Calculated properties

## wurtzite GaN (P63mc), Mn on Ga's site next to Zn on Ga's site, charge +1, spin 1, about Cs symmetry, nucleus: N with 1 Mn at 1.75 Å, 2 Ga at 2.02 Å and 1 Zn at 2.18 Å, 1.75 Å from the atom with the most spin
DD-PBE0 on HSE06 geometries results
a_iso(¹⁴N): -2.36 MHz
dipolar hyperfine coupling T of ¹⁴N (A∥ = A_iso + 2T): -2.17 MHz
¹⁴N NQCC: 1.10 MHz
local spin population from Voronoi analysis: -0.031 electrons

## h-BN (P63/mmc), H–C complex (H_i–C_B), at the measured lattice, charge +1, spin 1/2, about C3v symmetry, nucleus: N with 1 C at 1.43 Å and 2 B at 1.47 Å, 2.03 Å from the atom with the most spin, mean of 3 alike
HSE06 results
remark: this charge is never the stable one
a_iso(¹⁴N): 10.8 MHz
dipolar hyperfine coupling T of ¹⁴N (A∥ = A_iso + 2T): 8.82 MHz
¹⁴N NQCC: 2.65 MHz
nuclear quadrupole coupling asymmetry η: 0.18
local spin population from Voronoi analysis: 0.157 electrons
N_s↑ − N_s↓ in the atom's PAW sphere: 0.006 electrons

## w-AlN, H–Zn complex (H_i–Zn_Al), charge -1, spin 1/2, about Cs symmetry, nucleus: N with 4 Al at 1.87 to 1.92 Å and 1 H at 2.14 Å, 2.14 Å from the atom with the most spin
PBEsol on HSE06 geometries results
remark: this charge is never the stable one
a_iso(¹⁴N): 10.5 MHz
dipolar hyperfine coupling T of ¹⁴N (A∥ = A_iso + 2T): 2.92 MHz
¹⁴N NQCC: 0.14 MHz
local spin population from Voronoi analysis: 0.054 electrons

## sinoite (Si2N2O), Bi incorporated on the Si sublattice (Bi_Si), charge -2, spin 1/2, about C1 symmetry, nucleus: N with 2 Si at 1.67 to 1.68 Å and 1 Bi at 2.24 Å, 2.24 Å from the atom with the most spin
r2SCAN on HSE06 geometries results
remark: this charge is never the stable one; in a test radical the isotropic part was over 25% off the all-electron value
a_iso(¹⁴N): 11.7 MHz
dipolar hyperfine coupling T of ¹⁴N (A∥ = A_iso + 2T): 1.88 MHz